Computed values

crystal	symmetry	theory	result
Sc2RhPuO8	Cmmm	DFT (r2SCAN)	electron density of states mass 8.8 m_e; effective density of conduction states at 300 K 6.6e+20 per cm³; distance to the next conduction band of its spin 0.20 eV; hole mass 6.1 m_e; hole density of states mass 6.6 m_e; effective density of valence states at 300 K 4.3e+20 per cm³
O	Fmmm	r²SCAN+rVV10	electron density of states mass 6.0 m_e; effective density of conduction states at 300 K 3.6e+20 per cm³; distance to the next conduction band of its spin 0.26 eV; hole mass 4.0 m_e; hole density of states mass 6.5 m_e; effective density of valence states at 300 K 4.2e+20 per cm³
Cs6Br3Cl2	No. 12	r²SCAN+rVV10	electron density of states mass 2.8 m_e; effective density of conduction states at 300 K 1.2e+20 per cm³; distance to the next conduction band of its spin 0.45 eV; hole mass 2.8 m_e; hole density of states mass 2.5 m_e; effective density of valence states at 300 K 9.8e+19 per cm³
Rb2NaNiF6	I4/mmm	r²SCAN+U	electron density of states mass 5.0 m_e; effective density of conduction states at 300 K 2.8e+20 per cm³; hole mass 8.6 m_e; hole density of states mass 5.8 m_e; effective density of valence states at 300 K 3.5e+20 per cm³
ZnCu3F8	No. 1	DFT (r2SCAN)	electron density of states mass 12 m_e; effective density of conduction states at 300 K 1.1e+21 per cm³; distance to the next conduction band of its spin 0.01 eV; hole mass 15 m_e; hole density of states mass 11 m_e; effective density of valence states at 300 K 9.6e+20 per cm³
Rb6CrF12	P-1	DFT (r2SCAN)	electron density of states mass 11 m_e; effective density of conduction states at 300 K 9.3e+20 per cm³; distance to the next conduction band of its spin 0.05 eV; distance to the conduction bottom of the other spin 1.38 eV
VSmO3	No. 14	r²SCAN+U	electron density of states mass 5.9 m_e; effective density of conduction states at 300 K 3.6e+20 per cm³; distance to the next conduction band of its spin 0.06 eV; hole mass 8.4 m_e; hole density of states mass 15 m_e; effective density of valence states at 300 K 1.4e+21 per cm³